Computed values

HSE06-D3(BJ)//r2SCAN+rVV10 predicts that the etch step (*N)Si(OH)3 + H2O(g) → *NH + Si(OH)4(g) (H2O breaking the last Si-N back bond; once the site has reacted with 2 H2O) on NH<sub>2</sub>/NH-terminated a-Si<sub>3</sub>N<sub>4</sub> (4.3 NH<sub>2</sub> nm⁻², 4.3 NH nm⁻²) (reacting Si initially has nearest neighbors O at 1.62, 1.64 and 1.64 Å and N at 1.75 Å and loses its bond to the one at 1.75 Å, 1.16 nm² cell) (remark: its edge-sharing tetrahedra may be unusually reactive; one patch of a glass that a learned potential made; one site of one small amorphous model; the surface is metastable, as it has a lower form) has a calculated E<sub>g</sub> (thin slab with surface states, after the step, any gaseous product desorbed) of 4.46 eV, a highest occupied orbital energy ε<sub>HOMO</sub> of the slab relative to E<sub>vac</sub> (post-step, any volatile product removed) of -5.30 eV and a vacuum-aligned lowest unoccupied level of the product slab, free of gaseous products of -0.84 eV.